| Formula | Case | Method | Remark | Bader charge on the adsorbate (net, positive for electron loss) [e] | Change in work function on adsorption (ΔΦ) [eV] |
|---|---|---|---|---|---|
| 1,3-dimethylimidazol-2-ylidene adsorbed on Ru(0001), with a quarter layer of O in hcp hollows (2×2) | non-dissociative adsorption, θ = 0.99 nm⁻² | r2SCAN+rVV10 | a bond of the surface opens | 0.76 | -1.67 |